Simulation summary

When Sr4GeTe2 [I-42d] is calculated with r2SCAN+rVV10, the density is 4.75 g/cc, the energy relative to the most stable decomposition products is 39 meV/atom and the crystal binding energy relative to isolated atoms is 3.82 eV per atom. We ran GGA-PBEsol on Ti4CrGa14Ge [I4/m] and found that its density is 7.16 g/cc, its energy relative to the most stable decomposition products is 37 meV/atom and its DOS at EF is 0.41 per eV per atom. When RuOs2Ir [Amm2] is calculated with r²SCAN, the density is 20.04 g/cc, the crystal binding energy relative to isolated atoms is 7.38 eV per atom and the DOS at EF is 0.801 per eV per atom. When MgZrTe3 [P21/m] is calculated with r2SCAN+rVV10, the density is 5.65 g/cc, the energy relative to the most stable decomposition products is 18 meV/atom, the crystal binding energy relative to isolated atoms is 4.09 eV per atom and the DOS at EF is 0.09 per eV per atom. As measured, GaF3 (R-3c) has a cohesive energy of 4.35 eV per atom (heats of formation). As measured, GaF3 (trigonal, R-3c) has a density of 4.47 g/cm³ (heated in F2 at 630 C). When GaF3 [P6322] is calculated with r2SCAN+rVV10, the density is 4.93 g/cc and the crystal binding energy relative to isolated atoms is 4.35 eV per atom. We ran r²SCAN on CaZnSnN2 [R-3m] and found that its density is 5.66 g/cc, its energy relative to the most stable decomposition products is 140 meV/atom, its crystal binding energy relative to isolated atoms is 3.65 eV per atom and its DOS at EF is 0.17 per eV per atom. When BaSnRuO5 [Pbam] is calculated with r²SCAN, the density is 6.34 g/cc, the energy relative to the most stable decomposition products is 83 meV/atom and the crystal binding energy relative to isolated atoms is 5.13 eV per atom. When RhTiS3 [P-1] (no spin) is calculated with r2SCAN+rVV10, the density is 4.99 g/cc, the crystal binding energy relative to isolated atoms is 5.10 eV per atom and the DOS at EF is 0.289 per eV per atom. When Ti2Nb3C [P-1] is calculated with r²SCAN, the density is 6.87 g/cc, the energy relative to the most stable decomposition products is 24 meV/atom, the crystal binding energy relative to isolated atoms is 6.40 eV per atom and the DOS at EF is 0.96 per eV per atom. When rubidium ferrite [P42/mnm] is calculated with r2SCAN+U, the density is 3.27 g/cc. When Ga2TiO2 [P2/m] is calculated with r²SCAN, the density is 4.81 g/cc, the energy relative to the most stable decomposition products is 80 meV/atom, the crystal binding energy relative to isolated atoms is 5.12 eV per atom and the DOS at EF is 0.23 per eV per atom. We ran r²SCAN on Mn2Co4Ga [P4mm] and found that its density is 8.48 g/cc, its energy relative to the most stable decomposition products is 11 meV/atom, its crystal binding energy relative to isolated atoms is 4.21 eV per atom and its DOS at EF is 0.60 per eV per atom. When Ba2PtHfO6 [Fm-3m] is calculated with r²SCAN, the density is 9.01 g/cc and the crystal binding energy relative to isolated atoms is 6.01 eV per atom. When LiCrB2O5(OH) [Cc] is calculated with r2SCAN+U, the density is 3.52 g/cc and the energy relative to the most stable decomposition products is 92 meV/atom. When TaFe4Si [Cmc21] is calculated with r²SCAN, the density is 9.54 g/cc, the energy relative to the most stable decomposition products is 26 meV/atom, the crystal binding energy relative to isolated atoms is 5.46 eV per atom and the DOS at EF is 0.35 per eV per atom. When NiSn2Te3 [Cm] is calculated with r2SCAN+rVV10, the density is 6.77 g/cc, the energy relative to the most stable decomposition products is 33 meV/atom, the crystal binding energy relative to isolated atoms is 3.47 eV per atom and the DOS at EF is 0.37 per eV per atom. We ran r²SCAN on Mg2InC [P-3] and found that its density is 3.44 g/cc, its energy relative to the most stable decomposition products is 84 meV/atom, its crystal binding energy relative to isolated atoms is 3.37 eV per atom and its DOS at EF is 0.35 per eV per atom. We ran r²SCAN on Y4CoSi2 [Pm] and found that its density is 4.82 g/cc, its energy relative to the most stable decomposition products is 45 meV/atom, its crystal binding energy relative to isolated atoms is 4.95 eV per atom and its DOS at EF is 0.50 per eV per atom. When KCo2Te2 [Cmmm] is calculated with r²SCAN, the density is 5.42 g/cc, the energy relative to the most stable decomposition products is 86 meV/atom and the crystal binding energy relative to isolated atoms is 3.34 eV per atom. When Co2Ni3In [P21/m] is calculated with r²SCAN, the density is 9.09 g/cc, the energy relative to the most stable decomposition products is 44 meV/atom, the crystal binding energy relative to isolated atoms is 4.35 eV per atom and the DOS at EF is 0.59 per eV per atom. We ran r²SCAN on Re3Ge [Pm-3n] and found that its density is 17.88 g/cc, its crystal binding energy relative to isolated atoms is 6.11 eV per atom and its DOS at EF is 0.955 per eV per atom. Experimentally, FeTe2 (Pnnm) has a density of 8.067 g/cm³ (frohbergite, calculated from X-ray cell) and a cohesive energy of 3.02 eV per atom (atomization enthalpy at 298 K, from formation enthalpy). When marcasite iron ditelluride is calculated with r²SCAN, the density is 8.12 g/cc, the energy relative to the most stable decomposition products is 25 meV/atom and the crystal binding energy relative to isolated atoms is 3.13 eV per atom. We ran r²SCAN on LuGa3O6 [Pbca] and found that its density is 6.77 g/cc, its energy relative to the most stable decomposition products is 66 meV/atom and its crystal binding energy relative to isolated atoms is 5.48 eV per atom. When Ba3Ca2O5 [R-3m] is calculated with r²SCAN, the density is 5.26 g/cc and the crystal binding energy relative to isolated atoms is 5.30 eV per atom. We ran r²SCAN on Tl2MoSe4 [C2] and found that its density is 7.14 g/cc, its energy relative to the most stable decomposition products is 20 meV/atom and its crystal binding energy relative to isolated atoms is 3.36 eV per atom. We ran r2SCAN+rVV10 on Sb2S [R-3m] and found that its density is 4.31 g/cc, its energy relative to the most stable decomposition products is 504 meV/atom, its crystal binding energy relative to isolated atoms is 2.54 eV per atom and its DOS at EF is 0.07 per eV per atom. We ran r²SCAN on In3SnGeSbAs2 [R3m] and found that its density is 5.54 g/cc, its energy relative to the most stable decomposition products is 40 meV/atom, its crystal binding energy relative to isolated atoms is 3.04 eV per atom and its DOS at EF is 0.02 per eV per atom. We ran r2SCAN+U on FeSiO4 [C2/c] and found that its density is 3.89 g/cc and its energy relative to the most stable decomposition products is 246 meV/atom. Measurements on ZnSnSb2 (phase not stated) find a density of 5.67 g/cm³ (298 K, X-ray). We ran r2SCAN+rVV10 on ZnSnSb2 [Pmma] and found that its density is 5.70 g/cc, its energy relative to the most stable decomposition products is 35 meV/atom, its crystal binding energy relative to isolated atoms is 2.73 eV per atom and its DOS at EF is 0.05 per eV per atom. We ran r2SCAN+rVV10 on NbWMn4AlSi [R3m] and found that its density is 9.19 g/cc, its energy relative to the most stable decomposition products is 175 meV/atom, its crystal binding energy relative to isolated atoms is 4.85 eV per atom and its DOS at EF is 0.55 per eV per atom. When P12O25 [P21/m] is calculated with r2SCAN+rVV10, the density is 2.86 g/cc, the energy relative to the most stable decomposition products is 25 meV/atom and the crystal binding energy relative to isolated atoms is 5.10 eV per atom. When Mo3B [P-4m2] is calculated with r²SCAN, the density is 9.56 g/cc, the energy relative to the most stable decomposition products is 9 meV/atom, the crystal binding energy relative to isolated atoms is 6.02 eV per atom and the DOS at EF is 0.47 per eV per atom.